Calculated properties

Q: What does r²SCAN+rVV10 give for a neutral Al atom on In's site in clean InP (111)A substrate with the (2×2) surface structure (1.80 nm² cell) (remark: this method missed its lab check)?
A: The energy change on moving the solute from the fifth atomic layer to the top atomic layer (negative if favourable) is 0.34 eV and the energy of segregation to atomic layer 3 from atomic layer 5 (negative values favor segregation) is -0.02 eV.

Task: estimate the rev-vdW-DF2//r²SCAN+rVV10 result for a neutral Sn atom on Ga's site in GaN(11-20) surface without adsorbates (1.14 nm² cell) (remark: r2SCAN+rVV10 missed its lab check; may include the trapping of the dopant's carrier).
Answer: energy change on moving the solute from the fifth atomic layer to the top atomic layer (negative if favourable) -1.76 eV, segregation energy from the fifth to the second atomic layer (negative if favourable) -0.38 eV, energy of segregation to atomic layer 3 from atomic layer 5 (negative values favor segregation) -0.21 eV and E_seg(5→4) (negative = favourable) 0.05 eV